Computed values

Formula; Case; Method; Remark; Result
atomic Br adsorbed on Mo(110) precovered with 14.3 Si per nm²; 1.12 nm² cell; rev-vdW-DF2; -; minimum adsorbate–surface Br–Si distance 2.29 Å
atomic Br adsorbate on dimer-reconstructed Si(100)-(2×1) carrying one H per dimer atom; 0.85/nm² coverage; r2SCAN+rVV10; a bond of the surface opens; shortest Br-Si bond length between adsorbate and surface 2.24 Å
atomic Br adsorbed on bare NiSi(010), in the setting Pnma, whose b is the shortest axis; 0.89/nm² coverage; vdW-DF2; "the thin slab distorts; the surface is metastable, as it has a lower form"; shortest Br-Si bond length between adsorbate and surface 2.35 Å